{"formula": "K2FeSe2", "sg": "Ibam", "xc": "r2SCAN+rVV10", "elastic modulus [GPa]": 29}